## YHBrI (R3m, #160), atomically thin sheet, 1 layer thick
HSEsol results
calculated energy band gap: 4.36 eV

## PtSnZrSeS<sub>5</sub> (Cm, #8)
rev-vdW-DF2 results
formation energy: -0.84 eV atom⁻¹